[r2SCAN+SOC] IrPt2CuAl8 in #21, neutral Cu antisite on the Pt site (Cu_Pt) (next to 8 Al and 2 Ir), 36-atom supercell: DOS within ~0.4 eV of EF = 0.384 states/eV per atom